CsHgSbCl<sub>6</sub> (P312, no. 149) by DFT (PBEsol) → shear modulus (Hill average) 3.29 GPa, Young's modulus (Hill average) 9.14 GPa, elastic constant C11 22.38 GPa, elastic constant C12 17.46 GPa, elastic constant C13 10.58 GPa
Ca2TaPbO6 (R3) by DFT (r2SCAN) → formation energy -2.72 eV/atom
Ga4NAs2Bi (R3m) by PET-OMat-S (machine-learned potential) → lowest optical phonon at the zone centre (negative if imaginary) 28.30 cm⁻¹
BaVH<sub>6</sub> (R-3, no. 148) by GAM (remark: doubtful) → density of states within about 0.2 eV of the Fermi level 0.838 states/eV per atom, spin polarisation near the Fermi level 95.37 %, largest spin moment on one atom 1.108 μB